First-principles data

compound & system & functional & remark & result \\
\hline
MoO$_{2}$Cl$_{2}$/TaC(100), clean surface & intact molecule, surface coverage 0.78 nm^-2 & vdW-DF2 & - & shortest bond from adsorbate O to surface Ta 2.01 Å \\
anatase TiO2 with 1 La for Ti and 1 P for Ti in 16 formula units & lowest arrangement found, stress-free, space group P1 & PBEsol & not checked against measurements & lowest zone-center optical phonon frequency of the 48-atom cell without LO-TO splitting 42 cm^-1; Gamma-point frequency of the top optical branch (48-atom cell, nonanalytic term omitted) 1015 cm^-1 \\
(101)-oriented α-cristobalite SiO$_{2}$ with surface concentrations of 2.4 × 10¹⁴ OSi(CH3)3/cm² and 2.4 × 10¹⁴ OH/cm² & Cl atom (bonded to Mo; one of 3 alike) of intact adsorbed MoCl5, coverage = 0.61/nm2 & PBEsol ΔSCF on r2SCAN+rVV10 geometries & not checked against measurements; one of several forms of this termination; less sure, as electrons probably drifted into a level that the hole pulls down & Cl 2p3/2 binding energy shift relative to Cl bonded to H in gas-phase HCl -3.15 eV \\
bare GaN(10$\bar{1}$0) surface & C atom (in C6O5W; bonded to W, and to N of the surface) of reacted W(CO)6 (split into C6O5W (on Ga and N) and O (on Ga)), coverage = 1.01/nm2 & r2SCAN+rVV10 & other products may be lower & d_C-W 2.11 Å; interatomic distance of the C-N bond (adsorbate to substrate) 1.18 Å; height h above the top non-H atom of the adsorbate-free slab 2.3 Å \\